Simulation summary

r2SCAN meta-GGA predicts that the (01-15) surface plane of PbTiS2 (space group No. 166) has a work function of 4.5 eV. r2SCAN meta-GGA gives CoRu3 (space group No. 221) a density of 11.76 g/cm³, an energy above competing phases of 229 meV/atom, a cohesive energy of 5.68 eV/atom and a states at Fermi level of 0.90 per eV per atom. Boltzmann equation in r2SCAN+U gives LiMnVO4 (space group No. 63) a share of the lattice thermal conductivity that is tunnelling between modes at 300 K by the Boltzmann equation in r2SCAN+U of 7.00 % and a mean width of the phonons, as a share of their frequency, at 300 K by the Boltzmann equation in r2SCAN+U of 4.20 %. r2SCAN meta-GGA gives CdTi2O5 (space group No. 63) a volume of 15 Å³/atom. at 0 K, r2SCAN gives Cu2GaBS4 (space group I-4) a largest clamped Pockels coefficient r of 2.15 pm/V, a largest clamped n³r over the permittivity along the field of 4.66 pm/V and a clamped n³r in the best direction of 44.2 pm/V. r2SCAN+rVV10 gives orthorhombic SiAs2 a density of 4.23 g/cm³, an energy above competing phases of -29 meV/atom and a cohesive energy of 3.75 eV/atom. In the lab, it shows a density of 4.3 g/cm³. G0W0 from r2SCAN (with r2SCAN's spin-orbit coupling added) gives Sc3In5O12 (space group No. 230) a computed least direct gap by G0W0 with spin-orbit coupling of 3.58 eV and a computed excess of the least direct gap over the band gap by G0W0 with spin-orbit coupling of 0.00 eV. vdW-DF3-opt2 predicts that CdI2-type SiS2 has a magnetic moment of 0.0 μB/atom. HSE06 hybrid DFT gives Al2TeS2 (space group I41md) a magnetic moment of 0.0 μB/atom. r2SCAN, for the best-conducting or the mean polarisation gives AcHf2N3 (space group No. 71) (remark: above a zero of ε1 at 1.71 eV that is too damped to count) an energy of the lowest plasmon for the best-conducting or the mean polarisation of 13.51 eV. r2SCAN+U gives Ca3FeMoO7 (space group Cm) a formation energy of -2.6 eV/atom. HSE06 hybrid DFT predicts that CdGa4Sb4S (space group No. 8) has a computed least direct gap of 0.91 eV. r2SCAN meta-GGA gives RbAlTi3O8 (space group No. 8) a density of 4.28 g/cm³, an energy above competing phases of 21 meV/atom and a cohesive energy of 6.35 eV/atom. r2SCAN meta-GGA predicts that LaYCu10 (space group Pmmm) has a bulk modulus of 115 GPa. an optimally tuned hybrid (PBE-based, with a spin-orbit correction) predicts that chalcopyrite CuGaS2 (space group I-42d) has a computed excess of the least direct gap over the band gap, by the optimally tuned hybrid of 0.00 eV. r2SCAN+rVV10 gives the (010) surface of CsAgThS3 (space group Cmcm) an ionization potential of 3.3 eV.